1. product state of O-H* + Ru(C6H6)(chd) → O-Ru(C6H6)(chd·H)* on a-HfO2 at 6.7 OH nm⁻², reaction Ru(C6H6)(chd·H)* + H2 → RuH(C6H6)(chd·H)* + H* (with that H on an atom that held the fragment), 1.19 nm² surface unit cell: optB88-vdW//r2SCAN+rVV10 (remark: not checked against measurements; a barrierless path may exist; a lower path may exist; one patch of a glass that a learned potential made) activation barrier (from the adsorbed state) 1.89 eV, transition-state energy (relative to the separated reactants) 1.73 eV
2. clean TiN(100), reaction [C5HF6O2]* + MoO2Cl2 → Cl* + [C5HF6O2]MoO2Cl* at a full inhibitor layer of hexafluoroacetylacetone (enol) (bound by Hhfac → C5HO2F6* + ½ H2; 2.8 per nm²), less one molecule per cell,, 1.78 nm² supercell, gas pressure 10 Pa: transition-state theory on rev-vdW-DF2//r2SCAN+rVV10 (remark: not checked against measurements; from a constrained structure, not a true saddle; in the adsorbed product the ligand only bridges to the surface; its electronic state is in doubt; no saddle was found; other bonds change too; with estimated vibrations) log10 of the net rate per site in s⁻¹, ignoring competing reactions (250 °C) 4.2, log10 of the net rate per site in s⁻¹, ignoring competing reactions (400 °C) 4.2, log10 of the net rate per site in s⁻¹, ignoring competing reactions (550 °C) 4.1